Simulation summary

r2SCAN run on SbN (antimony nitride) (space group Fm-3m), spin-paired calculation finished: density = 7.41 g/cm³, cohesive energy = 2.71 eV/atom, states at Fermi level = 0.07 per eV per atom
r2SCAN+U run on Cu7NiCr8O32 (space group P-1) finished: volume = 12 Å³ per atom
r2SCAN+U, scaled to measurement run on Li2ZnSiS4 (space group Pmn21) finished: energy of Mn²⁺'s emission from r2SCAN+U = 2.51 eV
r2SCAN run on PrTh4N5 (space group I4/m) (remark: 4f moments left out) finished: magnetic moment = 0.0 μB per atom